Computed values

compound & symmetry & functional & net magnetic moment [μB per atom] \\
\hline
TlSr$_3$N & P6$_3$/mmc & r2SCAN+rVV10 & 0.00 \\